DFT results

gamma-nitrogen (N) by r2SCAN meta-GGA → first peak position above the first inflection point 0.4 eV
Li2CuPO4 (Pmn21), element: O, hole: whole by r2SCAN meta-GGA → first peak position above the first inflection point 2.3 eV
NBrO$_3$ (P2$_1$2$_1$2$_1$, orthorhombic), element: N, hole: whole by r2SCAN meta-GGA → first peak position above the first inflection point 0.4 eV
Os$_2$NBr$_8$ (C2/m, monoclinic) by r2SCAN meta-GGA → first peak position above the first inflection point 0.4 eV